MnCr2AsO8 (space group Cmmm) by r2SCAN+U -> Mn 3d orbital occupancy per atom 4.8, occupied Mn 3d band centre relative to E_F -4.85 eV, Cr 3d orbital occupancy per atom 4.0, occupied Cr 3d band centre relative to E_F -2.97 eV, As 4s orbital occupancy per atom 0.6, occupied As 4s band centre relative to E_F -10.72 eV